| Compound | Symmetry | Case | Theory | Remark | Surface energy per unit area [J/m2] |
|---|---|---|---|---|---|
| CoFe2Ir3(3 1 1) surface | Cmmm | - | r²SCAN | - | 2.40 |
| pyrite-type N2Si(1 0 0) surface | - | - | r2SCAN+rVV10 | - | 2.83 |
| KLa5LiMoO18Tc4(1 0 -1) surface | Pc | - | r²SCAN | may be polar | 1.37 |
| AlBN2 | I-42d | (103) surface | r²SCAN | - | 2.42 |
| BMnTc2(0 2 3) surface | Cmcm | - | r²SCAN | - | 2.87 |
| GeRaTe4Tl2(2 1 1) surface | I-42m | - | r²SCAN | - | 0.26 |
| zinc-blende manganese mononitride(3 3 1) surface | F-43m | ISPIN = 1 | PBEsol | - | 1.70 |
| Co3Fe2Ge(01-12) surface | P-3m1 | - | r²SCAN | - | 2.19 |
| La3N4Ni2Sr(0 1 0) surface | Amm2 | - | PBEsol | - | 0.78 |
| CoMn3Pd2(1 0 2) surface | P4/mmm | - | r²SCAN | - | 1.82 |
| Zr4CoPd4Pb4 | P-43m | (110) surface | r²SCAN | - | 1.42 |
| GeLa2Rh3(01-12) surface | R-3m | - | PBEsol | - | 1.33 |
| B6N14Nb33(10-13) surface | P321 | - | PBEsol | - | 2.97 |
| O15Sr4Tc5(10-14) surface | R-3m | - | r²SCAN | perhaps lowered by a distortion | 1.43 |
| SSe2Zr(1 0 0) surface | Pnma | - | r2SCAN+rVV10 | - | 0.18 |
| As4Ga2HgSn(0 0 1) surface | I-4 | - | r2SCAN+rVV10 | - | 0.77 |